Calculated properties

ZrNiAsP (P4/nmm) by r2SCAN -> energy of formation -0.85 eV/atom
Ni₉Be₂Ge₂As₂ (Fmm2) by r2SCAN -> energy of formation -0.29 eV/atom
Sn₇Nb₁₂O₄₄ (P-1) by r2SCAN -> energy of formation -2.52 eV/atom
Sr₃LaAl₈ (Cmcm) by r2SCAN -> energy of formation -0.34 eV/atom
Mg4Rh2AgAuSb4 (I-4) by r²SCAN+rVV10 -> energy of formation -0.48 eV/atom
AgHf₃Ti₆S₁₈ (P-3m1) by r2SCAN -> energy of formation -1.53 eV/atom
pyrochlore WO₃ by r2SCAN -> energy of formation -2.26 eV/atom; vs experiment: WO3 (phase not stated): formation enthalpy = -836.8 kJ/mol (298 K, nonstoichiometric compound)
Nb₈Co₂Al₉ (P-6m2) by r2SCAN -> energy of formation -0.43 eV/atom